breakdown of Ru(C₂H₅)(CO) already adsorbed on ruthenium (0001) into Ru(CO)* and C₂H₅* | harmonic transition-state theory on rev-vdW-DF2 (remark: this method missed its lab check on barriers) | log10 k_fwd (s⁻¹) at 200 °C 7.0 | log10 k_fwd (s⁻¹) at 300 °C 8.1 | log10 k_fwd (s⁻¹) at 400 °C 8.8 | log₁₀(k_−1/s⁻¹), reverse step, per site with θ = 1 for each reacting adsorbate, T = 300 °C 9.8
the reaction MoO2Br2* + Si* → MoO2Br* + SiBr* on Mo(110) | harmonic transition-state theory on rev-vdW-DF2 (remark: this method missed its lab check on barriers; a lower path, on which other bonds change too, may exist) | log10 of the forward rate constant in s⁻¹ at 200 °C, per site at unit coverages -0.3 | log10 of the forward rate constant in s⁻¹ at 300 °C, per site at unit coverages 1.9 | log10 of the forward rate constant in s⁻¹ at 400 °C, per site at unit coverages 3.5 | log₁₀(k_−1/s⁻¹), reverse step, per site with θ = 1 for each reacting adsorbate, T = 300 °C 8.7
decomposition of adsorbed cyclo[CH₂CH₂CH₂CH₂CHCH] to adsorbed cyclo[CH₂CH₂CH₂CHCHCH] and adsorbed H on Si-terminated tetragonal WSi₂(112) | harmonic transition-state theory on r2SCAN+rVV10//rev-vdW-DF2 (remark: the same calculation in rev-vdW-DF2 missed its lab check on barriers) | log10 k_fwd (s⁻¹) at 200 °C 6.7 | log10 k_fwd (s⁻¹) at 300 °C 7.9 | log10 k_fwd (s⁻¹) at 400 °C 8.8 | log₁₀(k_−1/s⁻¹), reverse step, per site with θ = 1 for each reacting adsorbate, T = 300 °C 5.1 | log10 of the probability of reaction per surface impingement from the gas at 300 °C 0.0
CH₃NCCH* → CH₃N* + CHC* on Al-terminated RuAl(100) | harmonic transition-state theory on r2SCAN+rVV10//rev-vdW-DF2 (remark: the same calculation in rev-vdW-DF2 missed its lab check on barriers) | log10 k_fwd (s⁻¹) at 200 °C 0.8 | log10 k_fwd (s⁻¹) at 300 °C 3.0 | log10 k_fwd (s⁻¹) at 400 °C 4.6 | log₁₀(k_−1/s⁻¹), reverse step, per site with θ = 1 for each reacting adsorbate, T = 300 °C 8.8